{"compound": "Fe10Pd17Al3", "space_group": "C2", "system": "(100) surface, slab: large", "method": "the study of adsorption in BEEF-vdW (on RPBE's structures)", "Bayesian error estimate σ for the adsorption energy of oxygen (BEEF-vdW) [eV]": 0.21}
{"compound": "SnPt6Zr", "space_group": "Fm-3m", "system": "(1 1 1) facet, slab: large", "method": "the study of adsorption in BEEF-vdW (on RPBE's structures)", "Bayesian error estimate σ for the adsorption energy of oxygen (BEEF-vdW) [eV]": 0.19}
{"compound": "La2PbSb2Te2Se", "space_group": "P4/nmm", "system": "(0 0 1) facet, slab: large", "method": "the study of adsorption in BEEF-vdW (on RPBE's structures)", "Bayesian error estimate σ for the adsorption energy of oxygen (BEEF-vdW) [eV]": 0.46}
{"compound": "Pd5Ni7", "space_group": "C2/m", "system": "(0 0 1) facet", "method": "the study of adsorption in BEEF-vdW (on RPBE's structures)", "Bayesian error estimate σ for the adsorption energy of oxygen (BEEF-vdW) [eV]": 0.23, "Bayesian error estimate σ for the adsorption energy of carbon (BEEF-vdW) [eV]": 0.35, "BEEF-vdW ensemble standard deviation of E_ads(C) − E_ads(O) [eV]": 0.28}
{"compound": "Al2Ag3Cu2Ni", "space_group": "P4/nmm", "system": "(0 0 1) facet, slab: large", "method": "the study of adsorption in BEEF-vdW (on RPBE's structures)", "Bayesian error estimate σ for the adsorption energy of oxygen (BEEF-vdW) [eV]": 0.22}
{"compound": "D019 Ir3W", "system": "(0001) facet, slab: large", "method": "the study of adsorption in BEEF-vdW (on RPBE's structures)", "Bayesian error estimate σ for the adsorption energy of oxygen (BEEF-vdW) [eV]": 0.27, "BEEF-vdW ensemble standard deviation of the CO adsorption energy [eV]": 0.14, "σ_BEEF-vdW(ΔE_ads(O) − ΔE_ads(CO)) [eV]": 0.36}
{"compound": "HgAg3Pd4", "space_group": "R-3m", "system": "(0001) facet", "method": "the study of adsorption in BEEF-vdW (on RPBE's structures)", "Bayesian error estimate σ for the adsorption energy of oxygen (BEEF-vdW) [eV]": 0.26, "BEEF-vdW ensemble standard deviation of the OH adsorption energy [eV]": 0.19, "σ_BEEF-vdW(ΔE_ads(O) − ΔE_ads(OH)) [eV]": 0.21}
{"compound": "GaPt2Ge", "space_group": "Pmc2_1", "system": "(1 1 0) facet, slab: large", "method": "the study of adsorption in BEEF-vdW (on RPBE's structures)", "Bayesian error estimate σ for the adsorption energy of oxygen (BEEF-vdW) [eV]": 0.54, "BEEF-vdW ensemble standard deviation of the CO adsorption energy [eV]": 0.13, "σ_BEEF-vdW(ΔE_ads(O) − ΔE_ads(CO)) [eV]": 0.61}